Calculated properties

Within r²SCAN, monoclinic CaLaAgTe₃ (P2₁/m, monoclinic) is found to have an average volume per atom of 31.9 Å³/atom. Within r²SCAN, hexagonal Nb₂PtAl₃ (P6₃/mmc, hexagonal) is found to have an average volume per atom of 15.6 Å³/atom.